[RPBE//rev-vdW-DF2] reaction MoCp2Cl* → MoCpCl* + (Cp)* on Mo(110) (remark: this method puts whole depositions too far uphill): reaction energy for separately adsorbed reactants and products = -0.71 eV
[PBE0-D3(BJ)//ωB97X-D3(BJ)] the reactant complex of the gas-phase oxygen transfer RhCp + N2O → RhOCp + N2, triplet (remark: not checked against measurements): enthalpy minus the summed enthalpies of the isolated reactants, all at 298 K = -80.9 kJ mol⁻¹
[transition-state theory on rev-vdW-DF2//r²SCAN+rVV10] pristine Ru(0001), reaction HfCp(NMe2)3 → Hf(C5H5)(NMe2)2* + NMe2* (HfCp(NMe2)3 = (cyclopentadienyl)tris(dimethylamido)hafnium) at a full inhibitor layer of hexafluoroacetylacetone (enol) (bound by Hhfac → C5HO2F6* + ½ H2; 2.5 per nm²), surface cell area 1.57 nm², p = 10 Pa (remark: not checked against measurements; from a constrained structure, not a true saddle; the inhibitors move aside, over an unknown barrier; with estimated vibrations): log10(k/s⁻¹) from the adsorbed state at 250 °C = -18.5
[ωB97M-V//ωB97X-D3(BJ)] the gas-phase dissociation Co(OAc)2⁻ (rearranged) → Co(OAc) + OAc⁻ (remark: not checked against measurements): 0 K dissociation energy = 2.69 eV
[optB86b-vdW] a bilayer of MoSSe (Se-Mo-S from the bottom) on MoSe2 in AbA CaC stacking, sites lettered from the bottom, anions in capitals, strained to a common lattice (remark: not checked against measurements): dipole potential step (upper vacuum relative to lower vacuum) = -698.8 mV, interlayer C-mode frequency (rigid-layer approximation) = 18.2 cm^-1, rigid-layer breathing mode frequency = 30.4 cm^-1
[harmonic transition-state theory on optB88-vdW//rev-vdW-DF2] bond scission of adsorbed Zn(C2H5)Cl that gives Zn(C2H5)* and Cl* on iridium (111) (remark: the same calculation in rev-vdW-DF2 missed its lab check on barriers; a bond is so stretched that an adsorbate may be little more than its pieces): base-10 logarithm of the forward reaction rate constant in s⁻¹ at 200 °C = 11.8, base-10 logarithm of the forward reaction rate constant in s⁻¹ at 300 °C = 11.9, base-10 logarithm of the forward reaction rate constant in s⁻¹ at 400 °C = 12.0
[r²SCAN+rVV10] BaTiO3 crystallized in a perovskite lattice, relaxed to zero stress, R3m symmetry, referred to the pseudocubic cell with a ≤ b ≤ c (remark: not checked against measurements): mean angle subtended at a shared anion by adjacent octahedral cations = 172.2 °, max. cell-angle deviation from 90° = 0.2 °
[rev-vdW-DF2//r²SCAN+rVV10] initially bare monoclinic ZrO2 (-111) surface after exchanging 5.3 O nm⁻² for 2 Cl apiece, reaction O(surface) + 2 HCl(g) → 2 Cl(surface) + H2O(g), in-plane supercell area: 1.33 nm2 (remark: not checked against measurements; a rebuilt layer, which a real surface needn't reach): average ΔE of reaction over the coverage range from zero to the present coverage = -0.99 eV, mean reaction energy between 3.0 nm⁻² and this coverage = -0.19 eV
[r²SCAN-D4/SMD//B3LYP-D4] the aqueous cleavage of the Ga-P bond of Ga(OH)2(H2O)-PH2 (a cluster model of GaP) by acid hydrolysis with H3O⁺, 1 further explicit water, etchant at 1 mol/L, hydrolysis (remark: this method missed its lab check; in ωB97M-V/SMD it lies below a neighboring minimum, so is no barrier from that side; includes the metal's uptake of water; the metal may hold too few waters; with so few waters the separated reactants lie too high, so the etchant seems too reactive): Gibbs energy of the Ga–P cleavage transition state (TS2) at 25 °C measured from the reactants at infinite separation = -1.7 kJ mol⁻¹
[transition-state theory on optB88-vdW//r²SCAN+rVV10] H-passivated Si(100)-2×1 with each dimer atom bonded to one H, reaction SiCl4 → SiCl3* + Cl* (opening one of the surface's Si-Si bonds), surface cell area 1.18 nm², p = 10 Pa (remark: r2SCAN+rVV10 missed its lab check on sticking probabilities; other bonds change too; with estimated vibrations): log10(k/s⁻¹) from the adsorbed state at 250 °C = -7.2
[PBEsol] α-cristobalite SiO2(101) with 4.9 Si-CH3 per nm², band of the antisymmetric C-H stretch of CH3 bonded to Si (16 modes per cell), slab model with a cell area of 1.6 nm²: mean bond distance of the stretching bonds = 1.102 Å
[r²SCAN+rVV10] OH-covered a-InGaZnO4 with 6.9 OH nm⁻², reaction O-H* + O-GaMe2* → (O)2GaMe* + CH4 (later ligand exchange; following O-H* + GaMe3 → O-GaMe2* + CH4; the grafted Ga is bonded to two O of the surface), 1.16 nm² simulation cell (remark: this method missed its lab check on barriers; one patch of a glass that a learned potential made; other bonds change too): energy barrier = 1.32 eV, reverse reaction barrier relative to the adsorbed product state = 0.97 eV, maximum uphill energy along the full pathway through desorption, from any state to any later one = 1.32 eV
[PBE0-D3(BJ)/SMD//B3LYP-D4] Ge-Si bond breaking by HF2⁻(aq) in SiGe modeled as a GeH(SiH3)F-SiH3 cluster, 3 extra explicit H2O, [etchant] = 1 M, associative alternative to the lowest pathway found (remark: this method missed its lab check; ωB97M-V's barriers for Ge and SiGe are far above those from measured etch rates): overall free-energy barrier ΔG‡ (25 °C, largest climb from the reactants or any earlier minimum) = 148.1 kJ mol⁻¹
[transition-state theory on PBE0-D3(BJ)] the gas-phase reaction TiCp(OMe)3 + HF → TiCpF(OMe)2 + MeOH (remark: not checked against measurements; the reactants first form a complex; the barrier from the reactants' complex may be much higher): log10(k_obs/s⁻¹) under pseudo-first-order conditions, 100 Pa co-reactant, 200 °C = 3.0, log10(k_obs/s⁻¹) under pseudo-first-order conditions, 100 Pa co-reactant, 300 °C = 2.8, log10(k_obs/s⁻¹) under pseudo-first-order conditions, 100 Pa co-reactant, 400 °C = 2.7
[r²SCAN+rVV10] OH-covered β-Ga2O3(010) with 5.8 terminal OH nm⁻² and 5.8 bridging OH nm⁻², band of the bend of OH bonded to Ga (mixed with the bend of OH bonded to two Ga; the 3rd highest in wavenumber of 4 such; one mode per cell), slab model with a cell area of 1.4 nm² (remark: not checked against measurements; noisy force constants): surface-normal component of the infrared intensity per cell = 23 km/mol
[ωB97M-V/C-PCM//B3LYP-D4] Ge–Si bond cleavage by aqueous OH⁻ in Ge(OSiH3)(SiH3)2-SiH3 (a cluster model of SiGe beneath its native oxide), 3 extra explicit H2O, [etchant] = 1 M, associative pathway (remark: this method missed its lab check): G_rel of the reactant complex (RC) at 25 °C, with the infinitely separated reactants set to zero = 39.2 kJ mol⁻¹, relative free energy ΔG of the adduct IM1 at 25 °C (separated reactants taken as zero) = 10.2 kJ mol⁻¹, ΔG of the second intermediate vs. separated reactants (bond broken, new group bound to the center, 25 °C) = 80.8 kJ mol⁻¹, ΔG(TS3, H transfer) vs. separated reactants at 25 °C = 86.5 kJ mol⁻¹, ΔG(separated reactants → product complex) at 25 °C = -4.8 kJ mol⁻¹
[HSE06 ΔSCF on r²SCAN+rVV10 geometries] gaseous bis(1-dimethylamino-2-propoxo)nickel (Ni(dmap)2), C atom (bonded to 3 H and C; one of 2 alike), in the isolated-molecule limit (remark: its lab check passed, but lacked some of these elements): C 1s BE (vs. E_vac, one-point calibration to experiment) = 289.87 eV, C 1s core-level shift with respect to C bound to 4 H atoms in gaseous CH4 = -0.97 eV
[PBE0-D3(BJ) on r²SCAN+rVV10 geometries] amorphous-phase Si3N4, reaction Si-N + HF → Si-F + H-N of one molecule with one Si-N bond, breaking one 1.66 Å bond, chosen for its low saddle-point energy, between an attacked Si with 4 N ligands and a leaving N linking 3 Si at 113° and 121° to the bond (remark: a learned potential made the glass): calculated zone-centre energy gap of the cell prior to the molecule's arrival = 5.17 eV, calculated cell bandgap at the Γ point with the molecule adjacent, prior to reaction = 5.26 eV
[DD-RSH-CAM] alpha-Al2O3, point defect K(i) (remark: a lower state may be missing; the carriers may be the host's own; the host's gap may be too wide; this method missed its lab check): (+/0) defect level above the top of the valence band = 8.60 eV, (+/0) defect level below the bottom of the conduction band = 1.38 eV
[B2GP-PLYP-D3(BJ)//ωB97X-D3(BJ)] gas-phase reaction e + InO → O⁺ + In + 2e (remark: not checked against measurements): 0 K thermochemical limit for the reaction = 16.94 eV
[r²SCAN+rVV10] O3 adsorbed on bare In0.5Ga0.5As(110), coverage 0.69 per nm², intact (remark: this method missed its lab check; the alloy is an ordered stand-in; at best metastable, as a reacted form is lower in r2SCAN+rVV10): adsorption energy (negative if bound) = -2.41 eV
[LAK on r²SCAN geometries] amorphous 2:1:1 indium-gallium-zinc oxide, In atom (bonded to 5 O at 2.11 to 2.24 Å) (the higher in coupling of 2 such), defect-free, melt-quenched sample 2 (remark: such values missed their lab check, which had only other elements; a learned potential made the glass): nuclear quadrupole interaction constant C_Q(¹¹⁵In) = 228 MHz
[r2SCAN] O-vacancy defect in an a-Ga-Zn-O film composition of Ga:Zn = 1:2 (atomic) (remark: a learned potential made the glass; not checked against measurements): σEm,LR over samples, from the deepest site, q = +2 = 0.25 eV
[PBE0-D3(BJ)//ωB97X-D3(BJ)] the gas-phase dissociative ionization e⁻ + RhH(CO)2 → RhH(CO) + CO⁺ + 2 e⁻ (remark: not checked against measurements): 0 K thermochemical limit for the reaction = 15.72 eV
[RPBE] the Σ21 (4-21)[11-2] symmetric tilt grain boundary in rock-salt ZrN (remark: not checked against measurements): interfacial energy of the grain boundary = 1.920 J/m2
[r²SCAN+rVV10//rev-vdW-DF2] the reaction OSiO* → SiO* + O* on Al/Sc-terminated Al3Sc(111) (remark: the same calculation in rev-vdW-DF2 missed its lab check): activation energy from the adsorbed reactant = 0.29 eV
[PBEsol] Ce-substituted rutile TiO2 (2 Ce_Ti per 8-f.u. cell), one special quasirandom structure, relaxed to zero stress, P1, a ≤ b in the ideal rutile setting (remark: not checked against measurements; the rutile cell is partly reconstructed; the cell is polar, so this may be a frozen ferroelectric's response; undoped rutile TiO2 comes out much too soft; includes local shifts around the defects): ionic polarisation using formal charges = 6.2 μC/cm2
[r²SCAN ΔSCF on r²SCAN+rVV10 geometries] clean m-HfO2(-111), C atom (in C5HF6O2; bonded to 3 F and C; C-F 1.34 to 1.35 Å, C-C 1.55 Å) of reacted hexafluoroacetylacetone (enol) (split into C5HF6O2 (on Hf) and H (on O)), coverage 0.76 × 10¹⁴ cm⁻² (remark: not checked against measurements; other products may be lower): chemical shift of the carbon 1s binding energy relative to carbon bound to 3 F and C in Hhfac vapour, with its heavy neighbours 1.32, 1.34, 1.35 and 1.54 Å away = -1.01 eV, initial-state part of the C 1s shift (relative to C bonded to 3 F and C in gaseous Hhfac, 1.32, 1.34, 1.35 and 1.54 Å from its heavy neighbours) = 0.09 eV, final-state (screening) part of the C 1s shift (relative to C bonded to 3 F and C in gaseous Hhfac, 1.32, 1.34, 1.35 and 1.54 Å from its heavy neighbours) = -1.10 eV
[B2GP-PLYP-D3(BJ)//ωB97X-D3(BJ)] gas-phase ion-pair formation e⁻ + Ga(NMe2) → Ga⁺ + NMe2⁻ + e⁻ (remark: not checked against measurements): 0 K thermochemical limit for the reaction = 8.68 eV
[r²SCAN+rVV10] polar orthorhombic Hf0.5Zr0.5O2 (space group 29) with cation-site Al at 6.25% and compensating O vacancies on 1.56% of the O sublattice, (001)-oriented film at -3% epitaxial strain, biaxial, one Hf15Zr15Al2O63 special quasirandom structure, uniform switching in which polar layers become spacers and vice versa (remark: this method missed its lab check; real films switch at far lower fields): Ec,int from the path's maximum slope, forward direction = 9.8 MV/cm, intrinsic switching field from the maximum slope of the energy path, backward = 6.0 MV/cm
[rev-vdW-DF2] reaction TiCpN* → Ti(Cp)* + N* on N/Ti-terminated TiN(100) (remark: this method puts whole depositions too far uphill): reaction energy for separately adsorbed reactants and products = 2.70 eV
[HSE06] bixbyite In2O3 (Ia-3, no. 206), nearest-neighbor F(O)–Mg(In) pair, charge +1, spin 1/2, on the In site with 6 O at a mean 2.18 Å, about C1 symmetry, nucleus: In with 6 O at 2.14 to 2.19 Å, 2.19 Å from the atom with the most spin: ¹¹⁵In nuclear quadrupole coupling constant = -94.5 MHz, EFG asymmetry (Vxx − Vyy)/Vzz = 0.09, site spin magnetisation (Voronoi-cell integration) = -0.009 electrons, l = 0 projected spin population in the atom's PAW sphere = -0.005 electrons, l = 1 component of the spin population in the atom's PAW sphere = -0.007 electrons, atomic d spin population ρd (PAW sphere) = -0.001 electrons